Computed values

Within HSE06, the (C(O) + Zr(Hf)) complex in monoclinic hafnium oxide in P2₁/c (charge +1, spin 1/2, on the O site with 3 Hf at a mean 2.08 Å, about C1 symmetry, nucleus: O with 2 Hf at 2.04 to 2.13 Å and 1 Zr at 2.10 Å, 2.74 Å from the atom with the most spin) is found to have a principal component of A(¹⁷O) with the smallest absolute value of -2.45 MHz, a principal component of A(¹⁷O) with the second-largest magnitude of -2.79 MHz, an oxygen-17 hyperfine interaction tensor eigenvalue farthest from zero of -14.7 MHz and a core-polarization contribution to the ¹⁷O isotropic hyperfine coupling constant of 3.10 MHz.

Within HSE06, the (Ca(Al) + Va(Al)) complex in α-alumina (charge -3, spin 1/2, about C1 symmetry, nucleus: O with 3 Al at 1.79 to 1.91 Å, 2.2 Å from the atom with the most spin) is found to have a principal component of A(¹⁷O) with the smallest absolute value of -22.7 MHz, a principal component of A(¹⁷O) with the second-largest magnitude of -22.8 MHz, an oxygen-17 hyperfine interaction tensor eigenvalue farthest from zero of -142 MHz and a core-polarization contribution to the ¹⁷O isotropic hyperfine coupling constant of 32.5 MHz.